| Crystal | Symmetry | Case | Method | Result |
|---|---|---|---|---|
| InB2P2Sb | P3m1 | on the lattice of GaB2P2Sb | vdW-DF3-opt2 | density of states within about 0.2 eV of the Fermi energy 0.161 states/eV per atom |
| MnZnGa | P4/nmm | - | HISS | density of states within about 0.2 eV of the Fermi energy 0.324 states/eV per atom; spin polarization near the Fermi level -20.81 %; largest local spin magnetic moment μ$_{spin}$ 4.338 μB |